Computed values

Within DLPNO-CCSD(T)/CBS//B3LYP-D4 plus ωB97M-V/SMD solvation, the aqueous oxidation of the Si-H bond of SiH(CH3)2-H (a cluster model of hydrogen-rich SiC or SiCO) by HO2⁻ (etchant conc. 1 M, single-step oxidation, 3 added explicit H₂O) (remark: this method missed its lab check; the change with temperature is unreliable) is found to have a decadic logarithm of the Eyring–Polanyi rate per bond in s⁻¹ at 80 °C with etchant at 1 mol dm⁻³ of 0.3.
Within r²SCAN ΔSCF, an O atom (neighbours Zn at 1.88 Å (which has 4 O), Ga at 1.88 Å (4 O), Ga at 1.90 Å (5 O); 2.03 Å from the defect) at an O vacancy (charge +2; the missing O was bonded to 1 In, 2 Ga and 1 Zn; nearest metals Ga at 1.9 Å, Zn at 2.2 Å, In at 2.3 Å, Ga at 2.4 Å and Ga at 3.5 Å) in amorphous multicomponent oxide with In, Ga and Zn cations in a mole ratio of 1:4:1 (remark: not checked against measurements; a learned potential made the glass; includes a lasting rearrangement of the glass; without the cell's charged background, about 0.2 eV higher per unit of positive charge) is found to have an O 1s core-level binding energy shift relative to the O average in the defect-free film of 0.22 eV.
Within DD-r²SCAN, a defect pair of a C substitutional on As and a C substitutional on As in CuAu-I ordered GaInAs₂ (ordered alloy, lowest-energy configuration for each charge state) (remark: not checked against measurements) is found to have a lowest principal value of the force dipole tensor at defect charge q = +2, Fermi level at the top of the valence band (positive when it dilates the crystal) of -7.3 eV, an intermediate principal component of the defect elastic dipole in charge state +2, Fermi energy at the valence-band maximum, positive for a defect that expands the host of -3.0 eV and a highest elastic dipole principal value for the defect with charge +2, Fermi level at the top of the valence band (expansion positive) of 2.1 eV.
interstitial O near the a-HfO₂/a-Al₂O₃ interface (interface 1, 1.7 Å into a-Al₂O₃, charge +2: bonded to 2 Al + 1 Hf, charge -2: bonded to 3 Al, EF at VBM of a-HfO₂, against gas-phase O₂ molecules) was studied in HSE06 hybrid DFT (remark: one site in one model; not checked against measurements), where its formation energy of the 0 charge state equals 0.88 eV.
Within r²SCAN+rVV10, an MFM capacitor at V = 0 (film: Pca21 HfO₂ (001), both electrodes: Ir (111)) (8-cation-layer monodomain film, abrupt interfaces, face-centered cubic iridium strained to match, cubic fluorite as the polarization reference) (remark: not checked against measurements; the electrode is strained by up to 6.4%) is found to have an out-of-plane electric field in the film (negative when opposite to the polarization) of 1.6 MV/cm.
A defect pair of a N substitutional on O and a Ga substitutional on Mg in rock-salt magnesium oxide (charge 0, atom: Mg with 1 N at 2.09 Å and 5 O at 2.10 to 2.14 Å, 2.1 Å from the defect) was studied in r²SCAN ΔSCF (remark: such values missed their lab check, which had only other elements; the frozen core may make Mg's shifts 10 to 20% too large), where its ΔEB(Mg 2p) relative to the perfect crystal equals -0.44 eV, its initial-state term of ΔEB(Mg 2p) (defective minus perfect crystal) equals -0.34 eV and its final-state contribution to the Mg 2p core-level shift relative to the perfect crystal equals -0.10 eV.
Within PBEsol on rescaled r²SCAN geometries, a S interstitial in dimolybdenum carbide (space group Pbcn) (most stable configuration, S chemical potential from H₂S (reactant) and H₂ (product)) (remark: not checked against measurements; the lowest interstitial has a host atom off its site, which may take a high barrier to reach; in the undisturbed crystal it would dissolve less, bind to vacancies more strongly and perhaps move faster) is found to have an E_sol (no ZPE) of 2.95 eV and a solution energy including r2SCAN zero-point energy of 2.89 eV.
Within RPBE//rev-vdW-DF2, the reaction Mo(C6H6)2* → Mo(C6H6)* + C6H6* on Si-terminated tetragonal MoSi2(112) precovered with 19.4 Mo per nm² (1.65 nm² cell) (remark: the barrier may be far too high, as the path may not begin at the reactant's lowest pose; the surface itself rearranges; the clean surface's value is doubtful; only an estimate, as no saddle converged; it binds differently on the clean surface) is found to have a transition-state energy relative to that on the clean surface, both referenced to the gas phase of -3.99 eV.
Within DD-r²SCAN, a defect pair of a Si-on-N antisite defect and a Mg substitutional on Si in β-silicon nitride (3-fold Si-coordinated N site, mean distance 1.74 Å, total magnetic moment 0 μB for q = +3 and 1 μB for q = +2) (remark: it has rearranged away from the named sites; one vibration describes it poorly; such barriers missed their lab check, and real ones can be far lower) is found to have a non-radiative electron-capture barrier by Marcus theory, starting from charge state +3 of 1.95 eV, a classical hole capture barrier at charge +2 from the configuration coordinate diagram of 2.09 eV and a ΔEb for h⁺ capture (Marcus), initial charge state +2 of 0.76 eV.
A Ga atom (bonded to 6 O; 3.55 Å from the defect) at an O vacancy (charge +2; the missing O was bonded to 2 In and 1 Ga; nearest metals In at 2.2 Å, In at 2.2 Å, Ga at 2.9 Å, In at 3.1 Å and Ga at 3.2 Å) in amorphous indium gallium oxide with an atomic In:Ga ratio of 2:1 was studied in r2SCAN meta-GGA (remark: such values missed their lab check; a learned potential made the glass), where its C_Q(⁷¹Ga) equals 18.4 MHz and its EFG tensor asymmetry equals 0.49.
Within r²SCAN with HSE06 band edges, a Cu substitutional on Ga in luzonite AlGa₃As₄ (ordered alloy) (remark: this method missed its lab check) is found to have a highest stable charge q of 0.00 e and a lowest stable charge state of -2 e.
Vacancy-mediated Ru diffusion in intermetallic ScAl (space group Pm3̄m) (starting from an Ru_Sc–V_Sc pair, whose minimum-energy arrangement puts Ru on the Al sublattice) was studied in PBEsol on r²SCAN geometries (remark: not checked against measurements; the whole cell distorts, so it may depend on the cell's size; an upper bound; activation energies built on it missed their lab check), where its migration barrier in all three dimensions equals 1.57 eV and its energy of the highest solute–vacancy exchange transition state above the lowest-energy solute–vacancy pair equals 1.41 eV.